Mg6Ga3Si2Ge [C2]
functional: GGA-PBEsol
formation energy: -0.14 eV/atom

K2CuIrH6 [P-3m1], +1% biaxial strain in the (0001) plane, other dimensions held
functional: GW (G0W0 from r2SCAN)
computed band gap: 3.30 eV

Pt2AuZn3 [P4/mmm], at 4.5 GPa
functional: WC
density of states within about 0.2 eV of the Fermi level: 0.262 states/eV per atom

Ba2AsTaO6 [No. 225]
functional: r2SCAN meta-GGA
mean electronic relative permittivity: 5.738
long-wavelength refractive index (mean over directions): 2.395
birefringence (extraordinary less ordinary index): 0.000

Sc2InAlGaN5 [No. 8]
functional: GGA-PBEsol
hole mass (harmonic mean over directions): 0.639 m_e
shear modulus (Hill average): 121.3 GPa
Young's modulus (Hill average): 303.3 GPa
highest zone-centre vibration of the computed cell: 673.9 cm⁻¹
energy of mixing from Sc2InAl2N5 and Sc2InGa2N5 in the C2/m structure: 2.026 meV/atom
Poisson's ratio (Hill average): 0.251

NiAs-type SnCu [P63/mmc], +3% shear strain between [0001] and [11-20]
functional: GGA-PBEsol
lowest optical phonon at the zone centre (negative if imaginary): 107.2 cm⁻¹

Y3InS6 [No. 146]
functional: GGA-PBEsol
elastic constant C13: 57.26 GPa
elastic constant C33: 94.71 GPa
elastic constant C44: 25.29 GPa
Poisson's ratio (Hill average): 0.362
longitudinal speed of sound in a polycrystal: 5.175 km/s
transverse speed of sound in a polycrystal: 2.404 km/s

Ti3VC2N2 [No. 99]
functional: RPA@r2SCAN
formation energy: -1.24 eV/atom